Simulation summary

*C2H5 → *CH3CH + *H over Ir(111) by rev-vdW-DF2 (remark: this method missed its lab check) -> ETS − EIS, with the adsorbed reactant as initial state 0.33 eV
hydrogen-terminated germanium (100)-(2×1) with one hydrogen atom at each end of every dimer, band of the bend of GeH bonded to three Ge (8 modes per cell) at the reacting site after the step Ge-H* + Hf(NEtMe)4 → Ge-Hf(NEtMe)3* + HNEtMe, 1.3 nm² cell by rev-vdW-DF2 (remark: not checked against measurements; the product may have lower forms) -> per-cell infrared absorption intensity for light polarized normal to the surface 1.7 km/mol
layered hexagonal GaN co-doped with 33.3 cat% Zn and 16.7 cat% Ta, held flat, stress-free, one quasi-random Ga24Zn16Ta8N48 cell by HSE06 on r²SCAN+rVV10 geometries (remark: this method missed its lab check) -> theoretical Eg (counting any defect levels) 2.7 eV
unmodified TiN (100) surface, ordered monolayer of the phosphonic acid C8H19O3P (R-PO(OH)2 → RPO3H* + ½ H2, R = octyl) by BEEF-vdW on rev-vdW-DF2 geometries (remark: this kind of calculation missed its lab check) -> SAM packing density with the lowest energy per adsorbate (3.2 vs 3.74 vs 4.48) 3.20 molecules/nm²
Ruddlesden-Popper Sr3Ti2O7 with Sr-site Ba substitution (x = 4/2 per formula unit), lowest arrangement found, stress-free, space group Fmm2, the ideal Ruddlesden-Popper cell's axes a ≤ b by DFT (PBEsol) (remark: not checked against measurements; functionals disagree on whether it's polar; the cell is polar, so this may be a frozen ferroelectric's response; includes local shifts around the defects) -> ionic contribution to the polarization based on formal charges 9.5 μC/cm2
β-Si3N4(0001) (NH2: 6.0 nm⁻², NH: 6.0 nm⁻²), etch step (*N)2SiF2 + HF(g) + MeOH(g) → (*N)SiF3 + *NH + CH3OH(g) (HF breaking the Si-N back bond, with MeOH as the proton's relay; once the site has reacted with 1 HF; the site also has a dative bond to *NH2), 1.50 nm² cell by rev-vdW-DF2//r²SCAN+rVV10 (remark: r2SCAN+rVV10 missed its lab check on barriers; a lower adsorbed state, with the proton already passed, may exist; a lower path may exist) -> activation barrier relative to the adsorbed reactants 1.13 eV
Mg adatom on a free-standing 1H-TaS2 monolayer with a V_S2 column vacancy (top and bottom S of the same column missing) by r²SCAN+rVV10 on rev-vdW-DF2 geometries (remark: not checked against measurements; noisy, as this method makes the sheet falsely magnetic) -> through-plane migration barrier across the sheet from the landing site 2.33 eV
B-doped zinc-blende Al0.67Sc0.33N (8.33% of cations replaced), stress-free, one quasi-random Al28Sc16B4N48 cell by r2SCAN meta-GGA (remark: not checked against measurements) -> energy relative to the wurtzite phase 118.5 meV per formula unit
amorphous InGaZnO4 generated with a cooling rate of 3 K/ps, O atom (bonded to 2 In, 1 Ga and 1 Zn at 1.88 to 2.32 Å), defect-free, quenched sample 5 by LAK on r²SCAN geometries (remark: such values missed their lab check; a learned potential made the glass; the sign means little, as η is near 1) -> oxygen-17 quadrupolar coupling C_Q -3.39 MHz
clean Mo(110), reaction Mo(CO)6 → Mo(CO)5* + CO* at a full inhibitor layer of 1,3-dimethylimidazol-2-ylidene (bound by IMe → C5H7N2* + ½ H2; 2.6 per nm²), less one molecule per cell,, 1.54 nm² cell by optB88-vdW//r²SCAN+rVV10 (remark: not checked against measurements; from a constrained structure, not a true saddle) -> ETS relative to the separated reactants -4.10 eV, change in transition-state energy on inhibition, inhibited minus uninhibited, most favourable site on each surface 0.22 eV
brookite TiO2 with 4 Ce for Ti in 8 formula units, one quasi-random cell, stress-free, space group P1 by HSE06 on r²SCAN+rVV10 geometries (remark: not checked against measurements; the brookite cell is partly reconstructed; the brookite cell's phonons weren't tested) -> theoretical Eg 3.5 eV
CH3NH* → CH3N* + H* on the Al-terminated θ-CuAl2(001) surface by harmonic transition-state theory on rev-vdW-DF2 (remark: this method missed its lab check on barriers) -> log10 of the forward rate constant in s⁻¹ at 200 °C 3.3, log10 of the forward rate constant in s⁻¹ at 300 °C 5.2, log10 of the forward rate constant in s⁻¹ at 400 °C 6.4, log10 of the reverse reaction rate per site in s⁻¹ at unit coverages and 300 °C 2.0
TaC (space group Fm-3m), Al on Ta's site by optB86b-vdW on r²SCAN geometries (remark: not checked against measurements) -> E_sol(Al), μ_Al = E_bulk(Al), μ_Ta = E_bulk(Ta) 1.62 eV
gas-phase dissociation Mo(NtBu)2Cl⁻ → Mo(NtBu)Cl⁻ + NtBu by ωB97M-V//ωB97X-D3(BJ) (remark: not checked against measurements; far from the other functionals) -> 0 K dissociation energy 4.67 eV
Ti(OMe)4 adsorbed on bare Co(0001), coverage 0.68 per nm², intact by r²SCAN+rVV10 -> total Bader charge summed over the adsorbate atoms, net of nuclear charge -0.45 e, adsorption-induced work function change -1.05 eV, adsorbate spin magnetic moment from Hirshfeld partitioning (absolute value) 0.31 μB
the gas-phase reaction WCl5(NHMe) → WCl5 + NHMe by ωB97M(2)//PBE0-D3(BJ) (remark: not checked against measurements; spin-orbit coupling is treated only roughly) -> bond dissociation enthalpy at 298 K 227.9 kJ mol⁻¹